Simulation summary

crystal  case  method  remark  electronic energy of the sextet relative to the doublet [eV]
gaseous Mn(EtCp)2  name: bis(ethylcyclopentadienyl)manganese  r2SCAN-D4//ωB97X-D3(BJ)  a ground state's spin is unsure  0.37
gaseous FeI2(CO)3⁺  doublet, rearranged, cation of: tricarbonyldiiodoiron  r2SCAN-D4//ωB97X-D3(BJ)  a ground state's spin is unsure; lacks the spin-orbit correction  0.69